Calculated properties

r2SCAN + spin-orbit coupling + Boltzmann transport run on CaAu2 (Imma) (remark: the same calculation in r2SCAN missed its lab check) finished: phonon-limited resistivity at 373 K (along a) = 12.9 μΩ cm, phonon-limited resistivity at 373 K (along b) = 23.9 μΩ cm, phonon-limited resistivity at 373 K (along c) = 16.4 μΩ cm, phonon-limited resistivity at 373 K (averaged over directions) = 16.6 μΩ cm